DFT results

LAK on r2SCAN geometries run on low-density a-InGaZnO4 model with ρ = 4.75 g·cm⁻³, In atom (bonded to 5 O; 2.80 Å from the defect) at interstitial H (charge -1; as H on metal; nearest metals In at 1.9 Å, In at 2.1 Å, In at 2.8 Å, In at 2.8 Å and Zn at 2.9 Å) (remark: such values missed their lab check, which had only other elements; a learned potential made the glass; the structure isn't a minimum in HSE06; usually not the lowest form at this charge; the sign means little, as η is near 1) finished: quadrupole coupling C_Q of ¹¹⁵In = 282 MHz